Task: estimate the r2SCAN+rVV10 result for the (20-21) face of hexagonal Hf2S (dihafnium sulfide) [#194].
Answer: surface energy per unit area 2.1 J/m²

Q: What does DFT-r2SCAN give for the (102) surface of CaBeSe2 [I-42d] (remark: perhaps lowered by a distortion)?
A: The surface energy per unit area is 0.4 J/m².

Task: estimate the DFT-r2SCAN result for the (11-1) face of monoclinic Mo3N2 [#12].
Answer: surface energy per unit area 2.5 J/m²

Task: estimate the DFT-r2SCAN result for the (01-12) surface of Mn3TeO6 [R-3].
Answer: surface energy per unit area 0.8 J/m²

Task: estimate the DFT-r2SCAN result for the (110) face of eta-carbide-type Ti4Ni2O.
Answer: surface energy per unit area 2.5 J/m²

Q: What does DFT-r2SCAN give for the (211) face of tetragonal Ni2ScO4 [#88]?
A: The surface energy per unit area is 1.5 J/m².

Task: estimate the r2SCAN+rVV10 result for the (010) face of monoclinic Ag2HgSiTeS3 [#8].
Answer: surface energy per unit area 0.5 J/m²

Task: estimate the DFT-r2SCAN result for the (001) face of tetragonal PrScSi [#139].
Answer: surface energy per unit area 0.7 J/m²

Q: What does DFT-r2SCAN give for the (100) face of cubic Cu6MoO8 [#200]?
A: The surface energy per unit area is 0.9 J/m².

Q: What does DFT-r2SCAN give for the (010) face of triclinic CaGd4O7 [#2]?
A: The surface energy per unit area is 1.1 J/m².

Task: estimate the DFT-r2SCAN result for the (110) face of cubic Sc4Te3 [#220].
Answer: surface energy per unit area 0.9 J/m²

Task: estimate the DFT-r2SCAN result for the (001) face of tetragonal Ti5ON4 [#87].
Answer: surface energy per unit area 1.4 J/m²